DFT results

Q: What does HSE06 hybrid DFT give for K2SBr3Cl3 (space group #42)?
A: The mean distance from Br to its nearest neighbour is 2.470 Å.

Q: What does r2SCAN meta-GGA give for Rb2WClI3Br2 (space group #8)?
A: The mean distance from Br to its nearest neighbour is 2.531 Å and the mean distance from I to its nearest neighbour is 2.766 Å.